formula; space group; system; method; remark; result
NbGaBa2O6; P4/mmm; N incorporated on the O sublattice (N_O) (next to 1 Ga and 1 Nb), 1/24 substitution; SevenNet-l3i5 (machine-learned potential); -; substitution energy 4.45 eV
La6SbBi5; C2/m; (010)-oriented surface, thickness t = 13.9 Å; r²SCAN+D4; -; calculated band gap 0.00 eV
ThRuSi3; I4mm; (100) surface, 4.2 Å film; HSE06 hybrid DFT; doubtful: it includes the strain energy of another functional's geometry; surface energy 1.66 J/m2
Sr3Pd8Au; C2/m; neutral Pd-on-Sr antisite (16-fold site), 36-atom cell, from the pure elements; SevenNet-l3i5 (machine-learned potential); -; formation energy 2.26 eV
MoTi4C5; R-3m; B incorporated on the C sublattice (B_C) (site 1 of 3), 1/20 substitution; r²SCAN+SOC; -; density of states within about 0.4 eV of the Fermi level 0.242 states/eV per atom
Bi2AuMg6; P-62m; neutral Bi-on-Mg antisite (Bi_Mg) (10-fold site), periodic cell with 27 atoms; DFT-LDA; -; density of states within about 0.4 eV of the Fermi level 0.305 states/eV per atom
V8Co; I4/mmm; neutral Co-on-V antisite (next to 1 Co and 13 V), 27-atom cell, Co-rich; SevenNet-0 (machine-learned potential); -; formation energy -0.54 eV
Ga3RhY2; -; (10-10) slab, ~14 Å thick, indexed on the ordered crystal's axes, outermost Ga replaced by Pb; HSEsol; -; density of states within about 0.2 eV of the Fermi level 0.310 states/eV per atom
Sn2Ti2Sc2O; I4/mmm; (100)-oriented surface, thickness t = 4.1 Å; HSE06 hybrid DFT; doubtful: it includes the strain energy of another functional's geometry; surface energy 1.34 J/m2
Ti2ZrN3; C2/m; -; WC; -; density of states within about 0.4 eV of the Fermi level 0.399 states/eV per atom
Ti10Ge3Si3; P-62m; Al incorporated on the Si sublattice (Al_Si), 1/6 substitution; r2SCAN meta-GGA; -; density of states within about 0.4 eV of the Fermi level 0.652 states/eV per atom
Au2NiSb6; P-31m; (11-20)-oriented surface, thickness t = 10.2 Å; GGA-PBEsol; -; work function 4.61 eV
TiZrB4; P6/mmm; (11-20)-oriented surface, thickness t = 6.2 Å; GGA-PBEsol; -; density of states within about 0.2 eV of the Fermi level 0.441 states/eV per atom
In4BaSb2; C2/m; (010)-oriented surface, thickness t = 5.1 Å; r2SCAN meta-GGA; doubtful: it includes the strain energy of another functional's geometry; surface energy 0.41 J/m2
PdHfSb; Pnma; Bi incorporated on the Sb sublattice (Bi_Sb), 1/8 substitution; r²SCAN+SOC; doubtful: it includes the strain energy of another functional's geometry; substitution energy 1.18 eV
Bi2HgCaBa; Cmc2_1; (010)-oriented surface, thickness t = 9.3 Å; vdW-DF-cx; -; electron affinity 2.37 eV
Cr3V3Ge2; R32; (10-10)-oriented surface, thickness t = 5.6 Å; r2SCAN meta-GGA; doubtful; surface energy 2.17 J/m2
C14 Laves phase Tc2Sc; -; -; vdW-DF3-opt1; -; density of states within about 0.4 eV of the Fermi level 0.943 states/eV per atom
4H(a)-TaSe2; -; Re incorporated on the Ta sublattice (Re_Ta) (site 3 of 3), 1/12 substitution; optB88-vdW; doubtful: it includes the strain energy of another functional's geometry; substitution energy 1.23 eV
Sr2IrGa2; C2/m; (010) surface, 8.7 Å film; HISS; -; work function 3.03 eV
CoRhSr2Si2; P-4m2; neutral Sr vacancy (V_Sr), 24 atoms per supercell, pure elements as reference; DFT-LDA; doubtful: it includes the strain energy of another functional's geometry; formation energy 2.66 eV
Al5As3Sb2; Cm; (010)-oriented surface, thickness t = 6.2 Å; r2SCAN meta-GGA; -; ionization energy 5.40 eV
Ag2CoSn3Se8; R-3m; neutral Se-on-Ag antisite, 28-atom cell, from the pure elements; r2SCAN meta-GGA; doubtful: it includes the strain energy of another functional's geometry; formation energy 1.19 eV
hexagonal Gd2O3; P-3m1; (11-20) surface, 7.4 Å film; r2SCAN meta-GGA; doubtful: it includes the strain energy of another functional's geometry; surface energy 1.44 J/m2
AlY4Cl5; C2/m; (010)-oriented surface, thickness t = 3.7 Å; HISS; -; electron affinity 2.60 eV
SnPdRhHf; F-43m; (110)-oriented surface, thickness t = 4.6 Å; v2-sregTM; -; density of states within about 0.2 eV of the Fermi level 0.794 states/eV per atom
Ga3AlN2As2; Pm; neutral Al-on-As antisite (next to 4 Ga), 32-atom cell, from the pure elements; r2SCAN meta-GGA; -; formation energy -0.05 eV
MgYPd4SnPb; C2/m; -; SevenNet-0 (machine-learned potential); -; "shear modulus (Hill average) 15.29 GPa; Young's modulus (Hill average) 43.46 GPa; highest zone-centre vibration of the computed cell 254.1 cm⁻¹; energy of mixing from MgYPd4Sn2 and MgYPd4Pb2 in the R-3m structure -3.238 meV/atom; Poisson's ratio (Hill average) 0.421; longitudinal speed of sound in a polycrystal 3.470 km/s"
HfGeO4; I4_1/amd; (110)-oriented surface, thickness t = 11.8 Å; HSE12s; -; calculated band gap 5.67 eV
LiBS2; I-42d; -; HSE06 hybrid DFT; -; calculated band gap 3.36 eV
SrAs2S6; P-31m; -; GGA-PBEsol; doubtful: the gap is so narrow that the bands may be crossed or inverted; calculated band gap 0.08 eV
YPdAu4; R3m; Pt substituting for Pd, 12.5% Pt; r2SCAN meta-GGA; -; "lattice constant a 5.433 Å; lattice constant c 13.35 Å; mean distance from the doped site to its 6 nearest neighbours 2.736 Å; change in volume per atom 0.092 %"